According to rev-vdW-DF2, RuCl4* → RuCl3* + Cl* on Ru/Si-terminated RuSi(110) with the CsCl structure (remark: further bonds break past the saddle) has a Ru-Cl distance in the transition state (breaking bond) of 2.83 Å, a magnitude of the transition state's imaginary frequency (rigid slab) of 114 cm-1, a net Bader charge on the adsorbate in the transition state of -1.63 e and a zero-point correction to the forward barrier of -0.03 eV.

According to rev-vdW-DF2, the reaction RuCl4* + AlH2* → AlH2Cl* + RuCl3* on Ru(0001) (remark: further bonds break past the saddle) has a Ru-Cl distance in the transition state (breaking bond) of 2.44 Å, a Cl-Al distance in the transition state (forming bond) of 2.53 Å, a magnitude of the transition state's imaginary frequency (rigid slab) of 68 cm-1, a net Bader charge on the adsorbate in the transition state of -0.57 e and a zero-point correction to the forward barrier of -0.02 eV.